| Crystal | Symmetry | Case | Theory | Remark | Result |
|---|---|---|---|---|---|
| Ir(111)-(2×2)-O (θ = 1/4, fcc sites) | - | surface Ir atom (bonded to 9 Ir, and to C and Cr of the adsorbate; 1.2 Å below the adsorbate-free surface's top heavy atom) beside reacted Cr(CO)6 (split into C4CrO4 (on Ir), CO2 (with O from the slab, with no bond to the surface) and CO (on Ir)), θ = 0.98 nm⁻² | r2SCAN on r2SCAN+rVV10 geometries | other products may be lower | Ir Bader charge (ground state) -0.07 e; net Bader charge of the core-ionized iridium atom, core-hole charge included -0.23 e |
| Nb4N3 | I4/mmm, tetragonal | Ir diffusion by exchange with a vacancy, on the Nb sublattice, in a pair with one Nb vacancy | r2SCAN | - | iridium Bader net charge in the minimum-energy state -0.52 e; Ir magnetic moment in the lowest-energy configuration 0 μB; relaxation volume in the lowest-energy state -5.6 Å3; minimum Ir-N distance in the ground state 2.06 Å |
| an extra Ir atom in amorphous ZrSiO4 | - | charge +3, mean over cells' lowest sites | r2SCAN | a learned potential made the glass | Ir Bader charge 1.33 e; total spin moment of the cell 1 μB |
| TiSi2 | Fddd | Ir migration by the vacancy mechanism, on Ti's site, paired with a vacancy of Ti, axes a < b < c | r2SCAN | - | iridium Bader net charge in the minimum-energy state -1.34 e; Ir magnetic moment in the lowest-energy configuration 0 μB; relaxation volume in the lowest-energy state -8.8 Å3; minimum Ir-Si distance in the ground state 2.51 Å; minimum Ir-Ti distance in the ground state 3.19 Å |
| Ir_i in amorphous GeO2 | - | charge state +1, averaged over the lowest-energy site in each cell | r2SCAN | a learned potential made the glass | Ir Bader charge 0.83 e; total spin moment of the cell 0.0 μB |
| RuSi | Pm-3m | Ir migration by the vacancy mechanism, on Si's site, paired with a vacancy of Si | r2SCAN | - | QB(Ir, TS) from Bader charge analysis -0.65 e; μ(Ir) at the transition state 0 μB; saddle-point relaxation volume 0.5 Å3; d_min(Ir-Si) at the TS 2.48 Å; d_min(Ir-Ru) at the TS 2.57 Å |
| Ti3SiC2 | P6_3/mmc, hexagonal | Ir substitutional on Si (Ir_Si) | r2SCAN | - | net Bader charge of iridium -1.74 e; magnetic moment on the Ir atom 0 μB; trace of the relaxation volume tensor 7.0 Å3; shortest iridium-silicon distance 2.70 Å; shortest iridium-titanium distance 2.77 Å |
| Ir_i in amorphous TiSi2O6 | - | charge state +3, averaged over the lowest-energy site in each cell | r2SCAN | a learned potential made the glass | Ir Bader charge 1.42 e; total spin moment of the cell 0.0 μB |
| ZrSi2 | Cmcm, orthorhombic | Ir_i diffusion, cell edges c, a, b in order of increasing length | r2SCAN | - | iridium Bader net charge in the minimum-energy state -2.99 e; Ir magnetic moment in the lowest-energy configuration 0 μB; relaxation volume in the lowest-energy state 18.1 Å3; minimum Ir-Si distance in the ground state 2.31 Å; minimum Ir-Zr distance in the ground state 2.95 Å |